DFT results

According to LDA, a freestanding sheet of PbO (plumbous oxide) has a lowest Γ-point phonon frequency excluding acoustic modes (imaginary reported as negative) of 56.23 1/cm.
At the MACE-MPA-0 (machine-learned potential) level, Al3Ge (P63/mmc) shows a formation enthalpy of 0.11 eV/atom.
At the LDA level, MgHgCl2Br2 (Cm) (remark: doubtful) shows a hole eff. mass (directional harmonic avg.) of 0.999 m_e.
At the rev-vdW-DF2 level, InBNAs (P3m1) shows a V/N of 14.9 Å³ per atom.
At the GGA-PBEsol level, CuNb (Cmcm) shows a formation enthalpy of 0.07 eV/atom.
At the r²SCAN level, GaScN₂ (R3̄m) shows a V/N of 10.4 Å³ per atom.
At the GGA-PBEsol level, B1 carborundum shows an electronic DOS in a window of about ±0.2 eV centered on the Fermi energy of 0.155 states/eV per atom, an average Fermi velocity of 5.059 10⁵ m/s and an E − E(R3m) of 643.2 meV atom⁻¹.
According to LDA, SnC (tin monocarbide) (P3m1) (remark: doubtful: it includes the strain energy of another functional's geometry) has a formation enthalpy of 1.27 eV/atom.